Y3LuNi4Sb4 [P-43m] | GGA-PBEsol | transverse speed of sound in a polycrystal 2.837 km/s | elastic Debye temperature 343.3 K
Co12WNbTa2 [I4/mmm] | MACE-MPA-0 (machine-learned potential) | transverse speed of sound in a polycrystal 3.280 km/s | elastic Debye temperature 474.1 K
Ga3InHg2Se8 [C2] | PET-OMat-S (machine-learned potential) | transverse speed of sound in a polycrystal 1.726 km/s | elastic Debye temperature 187.5 K
TiZrHfGeO8 [Pmmm] | GGA-PBE | transverse speed of sound in a polycrystal 4.087 km/s | elastic Debye temperature 599.1 K
PbCsBr2Cl [P4/mmm] | GGA-PBEsol | transverse speed of sound in a polycrystal 1.414 km/s | elastic Debye temperature 139.1 K
Hf5N5SO [Cm] | SevenNet-l3i5 (machine-learned potential) | transverse speed of sound in a polycrystal 2.435 km/s | elastic Debye temperature 344.3 K
Ta2NbC3 [Immm] | PET-MAD-S 1.6 (machine-learned potential) | transverse speed of sound in a polycrystal 3.366 km/s | elastic Debye temperature 498.5 K
Ga3InTl4Se8 [P-42m] | PET-OMAD-S (machine-learned potential) | transverse speed of sound in a polycrystal 1.417 km/s | elastic Debye temperature 159.3 K
HgZn3TeSe3 [Cm] | Stillinger-Weber (force field) | transverse speed of sound in a polycrystal 2.102 km/s | elastic Debye temperature 238.2 K
Sc2TaNbO8 [P2] | GGA-PBE | transverse speed of sound in a polycrystal 3.445 km/s | elastic Debye temperature 503.4 K
Cd2SiGeAs4 [I-4] | PET-MAD-S 1.6+D3(BJ) (machine-learned potential) | transverse speed of sound in a polycrystal 2.420 km/s | elastic Debye temperature 277.9 K
ordered Mg0.25Zn0.75F2 [Immm] | SevenNet-l3i5 (machine-learned potential) | transverse speed of sound in a polycrystal 2.915 km/s | elastic Debye temperature 425.2 K
VTiHf2O8 [Cm] | SevenNet-0 (machine-learned potential) | transverse speed of sound in a polycrystal 2.825 km/s | elastic Debye temperature 397.4 K
HgCd2Se3 [P3m1] | GGA-PBEsol (remark: doubtful: the k-mesh, or the interpolation on it, may be too coarse) | transverse speed of sound in a polycrystal 1.455 km/s | elastic Debye temperature 160.3 K
TiGe2O6 [C2] | SevenNet-0 (machine-learned potential) | transverse speed of sound in a polycrystal 2.254 km/s | elastic Debye temperature 291.5 K
Sn4Ge2HfSiO16 [Fmmm] | MACE-MPA-0 (machine-learned potential) | transverse speed of sound in a polycrystal 3.838 km/s | elastic Debye temperature 567.8 K
MgZn3Sn2Ge2N8 [P1] | PET-OMat-S (machine-learned potential) | transverse speed of sound in a polycrystal 3.598 km/s | elastic Debye temperature 507.9 K
ZnCd3Te3Se [Amm2] | Stillinger-Weber (force field) | transverse speed of sound in a polycrystal 1.956 km/s | elastic Debye temperature 207.2 K
TaSi3C4 [P-43m] | MACE-MPA-0 (machine-learned potential) | transverse speed of sound in a polycrystal 3.765 km/s | elastic Debye temperature 554.0 K
TaCu3SeS3 [R3m] | PET-OMAD-S+D3(BJ) (machine-learned potential) | transverse speed of sound in a polycrystal 2.120 km/s | elastic Debye temperature 261.9 K
HgCd3S2Se2 [Cm] | GGA-PBE | transverse speed of sound in a polycrystal 1.653 km/s | elastic Debye temperature 182.1 K
Cd2Zn2TeSe3 [Fmm2] | Stillinger-Weber (force field) | transverse speed of sound in a polycrystal 2.311 km/s | elastic Debye temperature 257.0 K
TiVWNbO8 [Pmmm] | SevenNet-l3i5 (machine-learned potential) (remark: doubtful: it relaxed to a cell whose proportions differ from the given one's by over 8%) | transverse speed of sound in a polycrystal 3.222 km/s | elastic Debye temperature 477.9 K
Mg2CaSrO8 [P-1] | MACE-MPA-0 (machine-learned potential) | transverse speed of sound in a polycrystal 3.325 km/s | elastic Debye temperature 485.3 K